First-principles data

compound; case; theory; remark; result
a-SiCN:H (39 at.% H, Si36N22C28H54); reaction Si-H + H2 → Si-H + H2 of one molecule with one Si-H bond, scissile bond 1.48 Å, one site picked for a low-lying TS, Si reaction center bound to 1 H and 3 C, departing H bound to 1 Si; r2SCAN+rVV10; the glass is a bond-switching model; zero-point energy correction to the pre-reaction complex energy (relative to the free gas and the empty glass) 0.09 eV
AlN(0001) with 3/4 ML NH2 and 1/4 ML NH3 on the top-layer Al atoms; reaction N-H* + Hf(MeCp)2Me(OMe) → N-Hf(MeCp)2(OMe)* + CH4 (Hf(MeCp)2Me(OMe) = methoxo(methyl)bis(methylcyclopentadienyl)hafnium), cell footprint 1.00 nm²; optB88-vdW//r2SCAN+rVV10; "not checked against measurements; the polar slab has an unscreened field"; "reaction energy to the adsorbed products, relative to the separated reactants -0.39 eV; ΔE_rxn (separated reactants → separated products) -0.06 eV; annealed-surface reaction energy, separated reactants to separated products -0.18 eV; energy of desorption of the volatile product 0.33 eV"
decomposition of CH3NH2* to CH2NH2* and H* on the Sc/Si-terminated (010) surface of ScSi indexed with c < a < b; -; RPBE//rev-vdW-DF2; -; ETS relative to the gas-phase reactant 0.76 eV
clean a-InGaZnO4 slab; C atom (bonded to H, 2 C and Pt, and to Zn of the surface) of intact adsorbed Pt(MeCp)Me3, at a coverage of 0.86/nm²; r2SCAN ΔSCF on r2SCAN+rVV10 geometries; "not checked against measurements; one small patch, and a learned potential made the glass"; "core-level C 1s binding-energy shift (relative to C bonded to H, 2 C and Pt in gaseous Pt(MeCp)Me3, 1.41, 1.43 and 2.33 Å from its heavy neighbours) 0.55 eV; initial-state part of the C 1s shift (relative to C bonded to H, 2 C and Pt in gaseous Pt(MeCp)Me3, 1.41, 1.43 and 2.33 Å from its heavy neighbours) 1.61 eV; final-state (screening) part of the C 1s shift (relative to C bonded to H, 2 C and Pt in gaseous Pt(MeCp)Me3, 1.41, 1.43 and 2.33 Å from its heavy neighbours) -1.06 eV"